DFT results

1. Ge3≡Ge• dangling bond near the GeO2/Ge(001) interface, 0.9 Å into the Ge from interface 1, total charge 0, reaction: Ge-H + NH3 → Ge-NH2 + H2: RPBE (remark: one path at one site in one model; an end point may not be fully relaxed; not checked against measurements) energy of the reaction's starting structure, taking the isolated uncharged passivated site plus NH3 in vacuum as zero 1.24 eV, E_FS relative to isolated neutral passivated site + NH3(g) 1.38 eV
2. a Si dangling bond (backed by two O and one Si) near the interface of SiO2 on Si(110), 1.4 Å into the amorphous SiO2 from interface 1, total charge 0, reaction: Si-H + NH3 → Si-NH2 + H2: HISS (remark: one path at one site in one model; an end point may not be fully relaxed; the path dips below its start; not checked against measurements) energy of the reaction's starting structure, taking the isolated uncharged passivated site plus NH3 in vacuum as zero 1.01 eV
3. Ge dangling bond backed by two Si and one Ge near the interface of SiO2 on relaxed Si0.5Ge0.5(001), 0.5 Å into the Si0.5Ge0.5 from interface 2, total charge 0, reaction: Ge-H + NH3 → Ge-NH2 + H2: r²SCAN+rVV10 (remark: one path at one site in one model; an end point may not be fully relaxed; the path dips below its start; not checked against measurements) energy of the reaction's starting structure, taking the isolated uncharged passivated site plus NH3 in vacuum as zero -0.26 eV